DFT results

| crystal | space group | theory | result |
|---|---|---|---|
| MoLi4O5 | P-1 | r2SCAN | Fröhlich polaron constant α of conduction electrons 4.80; electron polaron binding energy 414 meV; e⁻ polaron eff. mass 14 m_e; mean polar LO phonon energy 80 meV |
| CaCu2SiSe4 | I-42m | r2SCAN | peak electromechanical coupling k² of the shear thickness mode 18.7 %; max. e31,f (clamped film) 0.99 C/m2; maximum energy harvesting figure of merit 9.7 GPa |